Calculated properties

crystal	symmetry	system	functional	remark	result
Al$_2$PAs	R3m	biaxially strained by +3.6% in the (0001) plane, cell otherwise fixed	PBE+D3(BJ)	-	strain energy 31.94 meV atom⁻¹; mean in-plane normal stress in the tension-positive convention 6.104 GPa
SnGeO2	-	sheet, +1.2% uniaxial strain along a shortest lattice vector	GGA-PBE	-	strain energy 0.346 meV atom⁻¹; uniaxial membrane stress (negative in compression) 0.371 N/m
TaVCo4	F-43m	-3.6% uniaxial strain along [001]	GGA-PBEsol	doubtful	strain energy 13.85 meV atom⁻¹
SnSrO$_3$	P4/mbm	+0.8% isotropic strain within the (001) plane	GGA-PBE	-	strain energy 1.173 meV atom⁻¹; mean in-plane normal stress in the tension-positive convention 1.908 GPa
CsOs2O6	Fd-3m	+3% biaxial strain in the (001) plane, other dimensions held	PET-OMAD-S (machine-learned potential)	-	strain energy 24.55 meV atom⁻¹; mean in-plane normal stress in the tension-positive convention 8.461 GPa
ZrTi$_2$Ba$_3$O$_9$	Cmmm	-2.4% isotropic strain within the (001) plane	GGA-PBE	-	strain energy 17.51 meV atom⁻¹; mean in-plane normal stress in the tension-positive convention -8.711 GPa
BiNaO$_2$	R$\bar{3}$m	+1.5% isotropic strain within the (10$\bar{1}$0) plane	GGA-PBE	-	strain energy 2.397 meV atom⁻¹; mean in-plane normal stress in the tension-positive convention 1.827 GPa
NbTaO$_5$	Pm	-0.75% isotropic strain within the (001) plane	GGA-PBEsol	-	strain energy 2.307 meV atom⁻¹; mean in-plane normal stress in the tension-positive convention -3.135 GPa
hexagonal InGaO3	P63/mmc	-1.5% biaxial strain in the (11-20) plane	PET-OMat-S (machine-learned potential)	-	strain energy 4.113 meV atom⁻¹; mean in-plane normal stress in the tension-positive convention -3.658 GPa
Ag$_2$AuIrLu$_4$	R$\bar{3}$m	-1.2% axial strain in the [0001] direction	MACE-MPA-0 (machine-learned potential)	-	strain energy 1.091 meV atom⁻¹; uniaxial normal stress (compression negative) -1.368 GPa
ZnCd$_3$S$_4$	Pm	+1% isotropic strain within the (001) plane	PET-MAD-S 1.6 (machine-learned potential)	-	strain energy 1.537 meV atom⁻¹; mean in-plane normal stress in the tension-positive convention 1.026 GPa
Al$_3$GaO$_6$	R3	[1$\bar{1}$00], [11$\bar{2}$0] shear strain component = +6.75%	PET-OMat-S+D3(BJ) (machine-learned potential)	-	strain energy 18.33 meV atom⁻¹; τ 9.643 GPa